DFT results

Calculations on Mn2OCl2 (Fddd) with r2SCAN+U yield an effective mass of electrons along the crystallographic a axis of 0.36 m₀, an electron effective mass along [001] of 0.47 m₀ and an effective electron mass in the b direction of 0.58 m₀. Calculations on C$_{4}$H$_{10}$Cl$_{2}$NOP (No. 14) with r2SCAN+rVV10 yield an electron effective mass along [001] of 9.0 m₀ and an effective electron mass in the b direction of 24 m₀. Calculations on SrCaGe2O6 (C2/c) with r2SCAN yield an electron effective mass in a direction tilted 19 degrees from the c axis of 0.40 m₀, an effective electron mass in the b direction of 0.48 m₀ and a conduction-band effective mass 19° off the bc-plane normal of 0.49 m₀. Calculations on Cr3 O9 Sc1 (No. 9) with r2SCAN+U yield an effective mass of electrons at an angle of 2° to the crystallographic a axis of 4.4 m₀, an effective electron mass in the b direction of 6.9 m₀ and an electron effective mass at 2° from the normal to the ab plane of 25 m₀. With r2SCAN+rVV10, we obtain for Tl3Nd2AcTe6 (C2/m) an effective mass of electrons at an angle of 3° to the crystallographic a axis of 0.37 m₀, an effective electron mass in the b direction of 0.53 m₀ and an electron effective mass at 3° from the normal to the ab plane of 1.9 m₀. With r2SCAN+rVV10, we obtain for Ca1 Na2 Pu1 Se4 (No. 10) an effective electron mass in the b direction of 22 m₀ and an effective mass of electrons at an angle of 16° to the crystallographic a axis of 29 m₀. Calculations on N9 Si3 Y5 (No. 64) with r2SCAN yield an effective electron mass in the b direction of 0.97 m₀, an electron effective mass along [001] of 1.5 m₀ and an effective mass of electrons along the crystallographic a axis of 4.3 m₀. With r2SCAN+rVV10, we obtain for Li1 Rb2 Te2 Tl1 (No. 72) an electron effective mass along [001] of 0.78 m₀, an effective electron mass in the b direction of 1.6 m₀ and an effective mass of electrons along the crystallographic a axis of 1.8 m₀.